Calculated properties

LiCoRuF6 [P-31c] by HSE06 -> computed band gap 2.6 eV
LaPd5Sb2 [Immm] by r2SCAN -> ε″ (interband, 3 eV) 9.2, ε″ (interband, 5 eV) 6.3
NaPd4P2 [Cmmm] by r2SCAN -> mean Bader basin volume V_Bader of Na 8.1 Å3, mean Bader basin volume V_Bader of Pd 17.5 Å3, mean Bader basin volume V_Bader of P 16.0 Å3
Y2CuGa2Ge [P-6m2] by r2SCAN (remark: metallic, and in good metals electrons carry most of the heat) -> Pugh ratio (K/G) 1.53, P-wave velocity V_P 5.13 km/s, transverse wave speed c_T 3.03 km/s, average sound velocity 3.36 km/s, Debye temperature 367 K, lower limit of lattice thermal conductivity 0.84 W/(m K)
AgRuO4F [C2/m] by r2SCAN -> computed band gap 0.1 eV
Ba2CeFe2O6 [R-3m] by HSE06 -> maximum absolute local magnetic moment on Fe (atomic-sphere integration) 3.25 μ_B
Ba8PtAgAu2 [P2/m] by r2SCAN -> nearest-neighbour Ba–Pt distance 3.15 Å, nearest-neighbour Ba–Au distance 3.27 Å, nearest-neighbour Ba–Ag distance 3.36 Å
Mg4Ga5 [C2/m] by r2SCAN -> elastic constant C46 0.4 GPa
CaRh2Zn3 [P6/mmm] by r2SCAN -> average Ca Bader charge 1.41 e, average Rh Bader charge -0.89 e, average Zn Bader charge 0.12 e
C8H11BF4N6O2 [P-1] by r²SCAN + SOC -> valence-band spin splitting 0.00 meV, valence-band spin-splitting constant 0.00 eV Å, spin-splitting energy ΔE (CB) 0.00 meV, spin-splitting strength α in the conduction band 0.00 eV Å
Ir6ZnGa5 [Immm] by r2SCAN -> elastic constant C44 95.4 GPa, elastic constant C55 97.3 GPa, elastic constant C66 96.6 GPa
Fr4Pb3Cl10 [I4/mmm] by r²SCAN+rVV10 -> 6s orbital population per Pb atom (occupied states) 1.9, mean energy of the filled lead 6s states measured from the valence band edge -6.68 eV, 6p orbital population per Pb atom (occupied states) 1.3, 3p orbital population per Cl atom (occupied states) 5.6, mean energy of the filled chlorine 3p states measured from the valence band edge -2.70 eV